DFT results

crystal	space group	case	method	remark	result
Fe5GeB2	I4/mcm	-	r²SCAN	-	magnetic moment per atom 1.46 μB per atom
Ca26CrF54	Immm	-	r²SCAN	-	calculated density 3.26 g/cm³; decomposition energy (negative if stable) 10 meV atom⁻¹; cohesive energy Ec 5.46 eV/atom
Co2P2O7	P21/c	-	r2SCAN+U+rVV10	-	calculated density 4.14 g/cm³; decomposition energy (negative if stable) -24 meV atom⁻¹
CdSr4O5	I4/m, No. 87	-	r²SCAN	-	G-modulus 55 GPa; modulus of elasticity 139 GPa
AlLaTeO6	P-31c, No. 163	-	HSE06	-	magnetic moment per atom 0.00 μB per atom
RuIn32As7P24	P1	-	HSE06	-	calculated band gap 1.35 eV
Zn5Zr3	Cmcm, No. 63	-	r2SCAN+rVV10	-	formation energy per atom -0.32 eV/atom
Y2BaS4	Pnma, No. 62	-	r²SCAN	-	formation energy per atom -2.49 eV/atom
Zn3Rh4Ta	P4/mmm, No. 123	F_{i} center	r²SCAN	-	binding energy for single-F insertion -1.05 eV; ΔV_rel(F_i) 15.1 Å³; change in total magnetic moment of the cell on adding one F atom 0.00 μ_B
La3Ge5(021) surface	Fdd2, No. 43	-	r²SCAN	-	surface energy σ 0.82 J m⁻²
ScMnBi2O6	C2/c, No. 15	-	r2SCAN+U	-	volume expansion upon Li insertion 19.5 %; average lithium insertion voltage 1.57 V; ΔE vs. competing phases (Li-filled host) 109 meV atom⁻¹; number of Li atoms inserted per formula unit 1; average binding energy of interstitial Li 1.57 eV
ScSbO3(120) surface	Pmmn, No. 59	-	r²SCAN	perhaps lowered by a distortion	surface energy σ 0.17 J m⁻²
Sr3Ge2O7(101) surface	P-1, No. 2	-	r2SCAN+rVV10	-	surface energy σ 0.64 J m⁻²
Hf3Sc2N4	P-3m1, No. 164	Mn at infinite dilution	r²SCAN	-	Mn solution enthalpy 1.24 eV; E_sol(Mn) at the solubility limit 1.47 eV; volume change per Mn solute atom -5.4 Å³
Ni8U	I4/mmm, No. 139	-	r²SCAN	-	volume per atom 11.6 Å^3/atom
Al3BN4(010) surface	Cm, No. 8	-	band alignment in G0W0 (on r2SCAN's bands)	the crystal distorts in a learned potential	G₀W₀ ionization energy (IE) of the lowest-energy facet 6.99 eV; EA (G0W0, most stable surface) 1.01 eV